{"formula": "MnV2Co6Ge3", "sg": "Immm", "xc": "r2SCAN+rVV10", "mean density of states in a window of roughly ±0.4 eV centred on EF [states/eV per atom]": 0.357, "spin polarisation of the electronic states near the Fermi level [%]": 95.45, "largest local magnetic moment (spin contribution) [μB]": 3.604}
{"formula": "HfPdNiAl", "sg": "P-6m2", "case": "Ni_{Pd}^0 center, 32 atoms per supercell", "xc": "hybrid DFT (HSE06)", "mean density of states in a window of roughly ±0.4 eV centred on EF [states/eV per atom]": 0.422}
{"formula": "Zr5Ga4", "sg": "P6_3/mcm", "case": "Ta_{Zr} center (14-fold site), substituted fraction x = 1/20", "xc": "DFT (r2SCAN)", "mean density of states in a window of roughly ±0.4 eV centred on EF [states/eV per atom]": 0.824}
{"formula": "Ag2V3S6Te", "sg": "P-62m", "case": "N_{S} center (4-fold site), 5.56% N doping", "xc": "revTPSS", "mean density of states in a window of roughly ±0.4 eV centred on EF [states/eV per atom]": 0.413}
{"formula": "WIrRhAl", "sg": "I4/mmm", "xc": "r2SCAN+D3(BJ)-ATM", "mean density of states in a window of roughly ±0.4 eV centred on EF [states/eV per atom]": 0.288, "excess enthalpy over a mechanical mixture of P4/mmm WRh2Al and P4/mmm WIr2Al [meV per atom]": -9.645}
{"formula": "MgRh2Si", "sg": "P4/mmm", "xc": "hybrid DFT (HSE06)", "mean density of states in a window of roughly ±0.4 eV centred on EF [states/eV per atom]": 0.278}
{"formula": "Nb2CSSe", "case": "isolated sheet", "xc": "hybrid DFT (HSE06)", "mean density of states in a window of roughly ±0.4 eV centred on EF [states/eV per atom]": 0.227}
{"formula": "HfNi4Au", "sg": "F-43m", "case": "Pd_{Ni} center, substituted fraction x = 1/16", "xc": "DFT (LDA)", "mean density of states in a window of roughly ±0.4 eV centred on EF [states/eV per atom]": 0.736}
{"formula": "Sn6Se3S2", "sg": "C2/m", "xc": "DFT (r2SCAN)", "mean density of states in a window of roughly ±0.4 eV centred on EF [states/eV per atom]": 0.304}
{"formula": "ordered CaPdSn1.5Ge0.5", "sg": "Cm", "xc": "SOGGA", "mean density of states in a window of roughly ±0.4 eV centred on EF [states/eV per atom]": 0.368}
{"formula": "MgLa2Zn4Si3", "sg": "C222", "case": "Al_{Zn} center (site 1 of 3), substituted fraction x = 1/12", "xc": "DFT-PBEsol", "mean density of states in a window of roughly ±0.4 eV centred on EF [states/eV per atom]": 0.361}
{"formula": "ordered Sr0.5Ca0.5Si2", "sg": "P-3m1", "xc": "vdW-DF-C09", "mean density of states in a window of roughly ±0.4 eV centred on EF [states/eV per atom]": 0.202}
{"formula": "Sc6Bi3Te2S", "sg": "C2/m", "xc": "hybrid DFT (HSE06)", "mean density of states in a window of roughly ±0.4 eV centred on EF [states/eV per atom]": 0.442, "highest phonon frequency at q = 0 for the cell used in the calculation [cm⁻¹]": 282.9, "excess enthalpy over a mechanical mixture of R-3m Sc2BiTe and R-3m Sc2BiS [meV per atom]": 13.61}
{"formula": "La2ScZn3Ga4", "sg": "C222", "case": "Au_{Zn} center (4-fold site), substituted fraction x = 1/9", "xc": "DFT (r2SCAN)", "mean density of states in a window of roughly ±0.4 eV centred on EF [states/eV per atom]": 0.396}
{"formula": "A15 V3Ni", "case": "Sb_{Ni} center, 25% Sb doping", "xc": "DFT-PBEsol", "mean density of states in a window of roughly ±0.4 eV centred on EF [states/eV per atom]": 1.392}
{"formula": "Cu3AsS4", "sg": "P-43m", "case": "Fe_{Cu} center, substituted fraction x = 1/12", "xc": "DFT (LDA)", "mean density of states in a window of roughly ±0.4 eV centred on EF [states/eV per atom]": 0.386, "spin polarisation of the electronic states near the Fermi level [%]": 0.38, "total spin magnetic moment of the cell [μB]": 3.604, "largest local magnetic moment (spin contribution) [μB]": 2.817}
{"formula": "HfFe2Al", "sg": "P4/mmm", "xc": "PBEsol+SOC", "mean density of states in a window of roughly ±0.4 eV centred on EF [states/eV per atom]": 1.061, "largest local magnetic moment (spin contribution) [μB]": 0.419, "maximum absolute m_orb over all atomic sites [μB]": 0.031}
{"formula": "La2Ir4ZnGe3", "sg": "P-4m2", "case": "Vac_{La}^0 center, 30 atoms per supercell", "xc": "mBEEF", "mean density of states in a window of roughly ±0.4 eV centred on EF [states/eV per atom]": 0.485}
{"formula": "Ta2NbWS8", "sg": "P-6m2", "case": "H_{i}^0 center, 36 atoms per supercell", "xc": "mBEEF", "mean density of states in a window of roughly ±0.4 eV centred on EF [states/eV per atom]": 0.420}
{"formula": "Ca3CuIn3Si2", "sg": "P31m", "case": "Vac_{Si}^0 center, 27 atoms per supercell", "xc": "hybrid DFT (HSE06)", "mean density of states in a window of roughly ±0.4 eV centred on EF [states/eV per atom]": 0.233}
{"formula": "CaYNi2As2", "sg": "P-3m1", "xc": "hybrid DFT (HSE06)", "mean density of states in a window of roughly ±0.4 eV centred on EF [states/eV per atom]": 0.274}
{"formula": "Co2In3", "sg": "P-3m1", "xc": "HSE12s", "mean density of states in a window of roughly ±0.4 eV centred on EF [states/eV per atom]": 0.247, "spin polarisation of the electronic states near the Fermi level [%]": 5.45, "largest local magnetic moment (spin contribution) [μB]": 1.960}
{"formula": "Ba2TiMoO6", "sg": "I4/mmm", "case": "S substituting for O, 1 in 18", "xc": "DFT-PBEsol", "mean density of states in a window of roughly ±0.4 eV centred on EF [states/eV per atom]": 0.339}
{"formula": "1T-SiTe2", "sg": "P-3m1", "case": "Bi_{Te} center, substituted fraction x = 1/36", "xc": "HISS", "remark": "doubtful", "mean density of states in a window of roughly ±0.4 eV centred on EF [states/eV per atom]": 0.266}